Computed values

With r2SCAN, we obtain for the (001) face of Ca4CuIr in C2/c (10.6 Å film) a vacuum work function of 2.7 eV.